the (210) Ir2 Ta1 surface in Pnma, #62 was studied in LDA, where its work function equals 5.31 eV.